| Compound | Symmetry | Case | Theory | Remark | Result |
|---|---|---|---|---|---|
| Pt3Bi2Sb(100) | Cmcm | - | DFT (PBEsol) | - | surface energy 0.8 J/m² |
| Sc3Hf2N | P63/mmc | - | r2SCAN meta-GGA | the magnetic order is undecided | magnetic moment 0.3 μ_B/atom |
| LiNi5Sn3 | P63/mcm | (10-10) surface | RPBE | - | ΔE_O (RPBE) -0.08 eV |
| LaPaO4 | I41/amd | - | HSE06 hybrid DFT | - | volume per atom 14 Å³/atom |